Simulation summary

A (1 1 1̄)-oriented surface of Cr₄Fe₂O₁₅ (space group C2) was studied in r2SCAN+U+rVV10, where its E_surf equals 0.44 J m⁻².

The (10-1) surface of KNaAg2Zn2Si2O8 (space group P1) was studied in r2SCAN meta-GGA (remark: may be polar), where its E_surf equals 0.78 J m⁻².

Within r2SCAN+rVV10, a (0 0 1)-oriented surface of cotunnite-type SnCl₂ is found to have an E_surf of 0.18 J m⁻².

The (211) surface of B2 LuIr (space group Pm-3m) was studied in r2SCAN meta-GGA, where its E_surf equals 1.99 J m⁻².

Within r2SCAN+rVV10, the (321) surface of Os3Ge3As4 (space group Im-3m) is found to have an E_surf of 1.14 J m⁻².

A (0001)-oriented surface of Co₃W₂Si (space group P6₃/mmc) (nonmagnetic calculation) was studied in GGA-PBEsol, where its E_surf equals 3.15 J m⁻².

A (1 0 3)-oriented surface of MoAs₂Se (space group P1̄) was studied in r2SCAN+rVV10, where its E_surf equals 0.76 J m⁻².

A (0 1 1̄)-oriented surface of WLaCaLiO₆ (space group P1̄) was studied in r2SCAN meta-GGA, where its E_surf equals 0.79 J m⁻².